DFT (PBEsol) predicts that LiInO in P4/mmm (at 10 GPa) has an a-axis lattice constant of 2.857 angstrom, a cell parameter along the c axis of 4.374 angstrom, a volumetric mass density of 6.410 g/cc, a mean nearest-neighbor separation of 2.076 angstrom, a shortest In–neighbor distance in the first coordination shell of 2.187 angstrom and a longest In bond length in the first coordination shell of 2.187 angstrom.

HSE06@PBE gives Zn6MoWN8 in Pm a calculated energy band gap of 3.7 eV.

r2SCAN meta-GGA predicts that Al in Fm-3m has a near-Fermi-level density of states (DOS, window half-width ≈ 0.2 eV) of 0.372 states/eV per atom and an average band velocity magnitude at E<sub>F</sub> of 15.50 10⁵ m/s.

r2SCAN meta-GGA predicts that ordered Mg<sub>0.5</sub>Cd<sub>0.5</sub>Se in R3m (+1% biaxial strain in the (10-10) plane, other dimensions held) has a frequency of the lowest Γ-point optical mode (negative values denote imaginary frequencies) of 47.11 1/cm, an orientationally averaged electronic relative permittivity ε<sub>r</sub>,∞ of 5.222 and a static refractive index n(0) averaged over directions of 2.285.

DFT (PBEsol) predicts that ZrHfPbBaO<sub>6</sub> in Pmmm (+1% uniaxial strain along [010]) has a mean atomic volume of 14 Å3/atom.

PET-OMAD-S (machine-learned potential) gives SnCs<sub>2</sub>I<sub>6</sub> in Fm-3m (+1% uniaxial strain along [001]) (remark: without LO-TO splitting) a highest Γ-point phonon frequency of 160 1/cm.

DFT (PBE) gives GeSi<sub>2</sub> in P3m1 (-3% uniaxial strain along [0001]) a mean atomic volume of 21 Å3/atom.

r2SCAN meta-GGA predicts that YLiCs<sub>2</sub>Cl<sub>6</sub> in I4/mmm has an a-axis lattice constant of 7.420 angstrom, a cell parameter along the c axis of 10.49 angstrom, a volumetric mass density of 3.302 g/cc and a mean nearest-neighbor separation of 2.834 angstrom. Experiment gives YLiCs2Cl6 (Fm-3m) a density of 3.31 g/cm³.